formula	space group	system	method	remark	result
Mg2ZnO3	C2/m	-1% biaxial strain in the (001) plane	SevenNet-0 (machine-learned potential)	-	energy relative to the unstrained cell 1.727 meV/atom; mean in-plane stress, positive in tension -2.863 GPa
RbCuTiN2	P-4m2	+1.5% uniaxial strain along [100]	PET-MAD-S 1.6 (machine-learned potential)	-	energy relative to the unstrained cell 1.091 meV/atom; uniaxial stress, positive in tension 1.577 GPa
CuBiOTe	P4/nmm	+0.5% (001) biaxial strain	DFT-PBE	-	energy relative to the unstrained cell 0.290 meV/atom; mean in-plane stress, positive in tension 0.570 GPa
MgZn	P63/mmc	+2.4% uniaxial strain along [0001]	DFT-PBE	doubtful	energy relative to the unstrained cell 1.067 meV/atom
SiO2	Cc	-1.5% uniaxial strain along [100]	Tersoff (force field)	-	energy relative to the unstrained cell 0.999 meV/atom; uniaxial stress, positive in tension -1.328 GPa
tetragonal perovskite BaTiO3	-	(001) in-plane biaxial strain of +1.5%, no out-of-plane cell relaxation	DFT-PBE	-	energy relative to the unstrained cell 6.120 meV/atom; mean in-plane stress, positive in tension 4.969 GPa
BaSr2Ru3O9	P4/mmm	+1% (100) biaxial strain	MACE-MPA-0 (machine-learned potential)	-	energy relative to the unstrained cell 1.604 meV/atom; mean in-plane stress, positive in tension 1.965 GPa
SrCuNiAs2	I-4m2	(110) in-plane biaxial strain of +2.25%, no out-of-plane cell relaxation	PET-OMat-S (machine-learned potential)	-	energy relative to the unstrained cell 8.138 meV/atom; mean in-plane stress, positive in tension 2.952 GPa
SrCa2F6	P-3m1	-1.2% (0001) biaxial strain	DFT-PBE	-	energy relative to the unstrained cell 1.619 meV/atom; mean in-plane stress, positive in tension -1.369 GPa
Cs3BrI2	I4/mmm	(001) in-plane biaxial strain of -2.25%, no out-of-plane cell relaxation	DFT (r2SCAN)	-	energy relative to the unstrained cell 5.586 meV/atom; mean in-plane stress, positive in tension -0.735 GPa
Ti2InC MAX phase	-	+1.5% [11-20] uniaxial strain	PET-MAD-S 1.6 (machine-learned potential)	-	energy relative to the unstrained cell 2.345 meV/atom; uniaxial stress, positive in tension 3.379 GPa
Fe7Co	P2/m	-3% [010] uniaxial strain	MACE-MPA-0 (machine-learned potential)	-	energy relative to the unstrained cell 8.813 meV/atom; uniaxial stress, positive in tension -7.689 GPa
CuCl	I41/amd	+2.4% [100] uniaxial strain	DFT-PBE	-	energy relative to the unstrained cell 0.593 meV/atom; uniaxial stress, positive in tension 0.341 GPa
FeAs4	C2/c	+4.5% biaxial strain in the (100) plane, other dimensions held	SevenNet-l3i5 (machine-learned potential)	-	energy relative to the unstrained cell 48.51 meV/atom; mean in-plane stress, positive in tension 8.164 GPa
Ga2CS	R3m	-1% [0001] uniaxial strain	r²SCAN+D3(BJ)	-	energy relative to the unstrained cell 0.881 meV/atom; uniaxial stress, positive in tension -1.688 GPa
HgTe	F-43m	+1.6% [110] uniaxial strain	DFT (LDA)	-	energy relative to the unstrained cell 0.984 meV/atom; uniaxial stress, positive in tension 0.668 GPa
GaSe	I4/mcm	-2.4% [110] uniaxial strain	DFT-PBEsol	-	energy relative to the unstrained cell 2.339 meV/atom; uniaxial stress, positive in tension -1.351 GPa
ZrSi2O6	C222	+2.4% (001) biaxial strain	rigid-ion Morse (force field)	-	energy relative to the unstrained cell 5.235 meV/atom; mean in-plane stress, positive in tension 1.974 GPa
ordered WS0.5Se1.5	P3m1	(0001) in-plane biaxial strain of +1.5%, no out-of-plane cell relaxation	GFN1-xTB (tight binding)	-	energy relative to the unstrained cell 5.389 meV/atom; mean in-plane stress, positive in tension 3.041 GPa
Fe6CoNi	Amm2	-0.5% (001) biaxial strain	PET-OMat-S (machine-learned potential)	-	energy relative to the unstrained cell 0.567 meV/atom; mean in-plane stress, positive in tension -1.593 GPa
Fe3Co3Ni4	P4mm	+2% uniaxial strain along [001]	SevenNet-0 (machine-learned potential)	-	energy relative to the unstrained cell 1.791 meV/atom; uniaxial stress, positive in tension 2.766 GPa
Fe6Co6PtNi	P4mm	(100) in-plane biaxial strain of +1%, no out-of-plane cell relaxation	EAM (force field)	-	energy relative to the unstrained cell 2.753 meV/atom; mean in-plane stress, positive in tension 3.772 GPa
Ce2Ru3Pt3B4	P6/mmm	+1.5% uniaxial strain along [0001], other dimensions held	DFT-PBEsol	-	energy relative to the unstrained cell 2.975 meV/atom; uniaxial stress, positive in tension 4.314 GPa
chalcopyrite CuInSe2	-	shear strain of +2.25% between the [100] and [001] directions	DFT-PBEsol	-	energy relative to the unstrained cell 1.204 meV/atom